With MACE-MPA-0 (machine-learned potential), we obtain for Hf4ZnN2S (P-6m2) a B_0 of 149 GPa. With PBEsol+SOC, we obtain for TaAu2 (P6/mmm) a B_0 of 222 GPa. Calculations on cubic In4Cu4BiSb3 (P-43m, #215) with HSE06 yield a B_0 of 65 GPa. Calculations on orthorhombic Sc3SeS2 (Immm, #71) with HSE06 yield a B_0 of 101 GPa.